Calculated properties

Cd₂Sn₂AsP₃ (C2) by an optimally tuned hybrid with spin-orbit coupling -> calculated band gap 0.87 eV